Computed values

Q: What does r2SCAN give for the vanadium arsenide VAs in P6_3/mmc?
A: The ΔEf is -0.66 eV/atom.

Q: What does HSE06 give for the radium barium tantalum oxide Ra2Ba2Ta2O9 in P-3m1?
A: The ΔEf is -2.95 eV/atom.